Calculated properties

TASK on r2SCAN geometries gives hexagonal AlN (P63mc) in which Sn substitutes for 1.39% of the Al (dopant concentration 6.7×10²⁰ cm⁻³) (neutral dopants in a periodic supercell, undoped r2SCAN lattice parameters, without SOC) (remark: not checked against measurements) a theoretical mean energy of the minority-spin impurity band in the gap (above the valence band edge) of 4.97 eV, a theoretical bottom of the minority-spin impurity band in the gap (above the valence band edge) of 4.85 eV, a theoretical top of the minority-spin impurity band in the gap (above the valence band edge) of 5.01 eV, a filling of the minority-spin impurity band in the gap of 0.0 %, a share on Sn of the minority-spin impurity band in the gap of 31 % and a share on Sn's neighbors of the minority-spin impurity band in the gap of 52 %.
r2SCAN meta-GGA gives AlN (P63mc) with C on 1.39% of the Al sites (6.7×10²⁰ cm⁻³) (periodic array of neutral dopants, at the undoped r2SCAN lattice, site symmetry m, no spin-orbit coupling) (remark: not checked against measurements; another form is close in energy, and other methods may prefer it) a theoretical mean energy of the minority-spin impurity band in the gap (above the valence band edge) of 0.94 eV, a theoretical bottom of the minority-spin impurity band in the gap (above the valence band edge) of 0.93 eV, a theoretical top of the minority-spin impurity band in the gap (above the valence band edge) of 0.95 eV, a filling of the minority-spin impurity band in the gap of 100 %, a share on C of the minority-spin impurity band in the gap of 0.0 % and a share on C's neighbors of the minority-spin impurity band in the gap of 68 %.
LAK on r2SCAN geometries predicts that InAlP2 (P-4m2) with 3.12% of the P sites occupied by Si (6.8×10²⁰ cm⁻³) (ordered alloy, neutral dopants in a periodic supercell, undoped r2SCAN lattice parameters, without SOC) (remark: not checked against measurements; the valence band edge is ill-defined) has a theoretical mean energy of the minority-spin impurity band in the gap (above the valence band edge) of 0.49 eV, a theoretical bottom of the minority-spin impurity band in the gap (above the valence band edge) of 0.37 eV, a theoretical top of the minority-spin impurity band in the gap (above the valence band edge) of 0.65 eV, a filling of the minority-spin impurity band in the gap of 0.0 %, a share on Si of the minority-spin impurity band in the gap of 21 % and a share on Si's neighbors of the minority-spin impurity band in the gap of 29 %.
LAK on r2SCAN geometries gives AlP (F-43m) with Si on 1.56% of the P sites (3.8×10²⁰ cm⁻³) (periodic array of neutral dopants, at the undoped r2SCAN lattice, site symmetry -43m, no spin-orbit coupling) (remark: not checked against measurements; another form is close in energy, and other methods may prefer it; its carriers are neither clearly free nor bound; the valence band edge is ill-defined) a theoretical mean energy of the minority-spin impurity band in the gap (above the valence band edge) of 0.23 eV, a theoretical bottom of the minority-spin impurity band in the gap (above the valence band edge) of 0.01 eV, a theoretical top of the minority-spin impurity band in the gap (above the valence band edge) of 0.37 eV, a filling of the minority-spin impurity band in the gap of 67 %, a share on Si of the minority-spin impurity band in the gap of 24 % and a share on Si's neighbors of the minority-spin impurity band in the gap of 18 %.